V_O defect in a stack of a-SiO2 sandwiched between TaN(001) electrodes, with added O at an areal density of 4.0 nm⁻², interface #2, 2.0 Å from the electrode's outermost atomic layer, first shell of 1 Si and 1 Ta, 8.0×10¹³/cm²
functional: LAK
remark: one site in one model; in the electrode's N vacancy, the O ends in a void beside the site; not checked against measurements
scavenging energy to move this site's O into the electrode (negative if favourable) (between the electrode's inner atoms): 3.64 eV
scavenging energy to move this site's O into the electrode (negative if favourable) (in a vacancy of N that the electrode already has): 3.96 eV